We ran HSE06 on a (100)-oriented surface of silver tin telluride Ag2SnTe3 (Cmc21) (thickness t = 20.2 Å) and found that its ionisation energy is 5.3 eV.